Computed values

zinc indium telluride [#121]; r2SCAN+rVV10; energy separation between the two highest valence bands: 0.00 eV
Cs2Dy2HfS6 [C2/m]; r2SCAN+rVV10; energy separation between the two highest valence bands: 0.00 eV
KNa5Br6 [#12]; r2SCAN+rVV10; energy separation between the two highest valence bands: 0.00 eV
YBi3O6 [R-3]; r2SCAN; energy separation between the two highest valence bands: 0.00 eV